Computed values

According to r2SCAN, tetragonal Fe2TeS6 (space group P42/mnm) (external pressure of 10 GPa) has a length of lattice vector a of 5.298 Å, a c-axis lattice parameter of 10.79 Å, a crystallographic density Dx of 4.733 g cm⁻³, a mean nearest-neighbour distance of 2.244 Å, a shortest center-to-vertex distance in the S coordination polyhedron of 2.211 Å and a longest S–neighbour distance in the first coordination sphere of 2.529 Å.